r2SCAN run on YAG garnet, Sr_Y defect finished: nearest-neighbour Sr–O distance, charge state 0 = 2.39 Å, off-center displacement of Sr (charge state 0) = 0.03 Å